DFT results

Within PBEsol on r2SCAN+rVV10 geometries, an unsupported slab model of β-Ga$_{2}$O$_{3}$(100) built from 6 cation layers of the C2/m crystal (indexed on a 12.2 × 3.0 × 5.8 Å cell, 2×1 cell, bare, doped with 1 Si for Ga and 1 N for O per 35 Å² cell, dopants in the middle layers) (remark: not checked against measurements) is found to have a solution energy (taking up α-cristobalite and NH3 and giving off β-Ga2O3 and H2O) of 1.905 eV per Si and a magnitude of the change on doping in the vacuum-level step of 0.65 eV.
a free-standing (110) film of 6 cation layers cut from rutile (P42/mnm) TiO2 (2×1 cell, bare, doped with 1 Si for Ti per 38 Å² cell, dopants in the middle layers) was studied in r2SCAN on r2SCAN+rVV10 geometries (remark: not checked against measurements), where its solution energy (taking up α-cristobalite and giving off rutile TiO2) equals 1.201 eV per Si and its magnitude of the change on doping in the vacuum-level step equals 0.17 eV.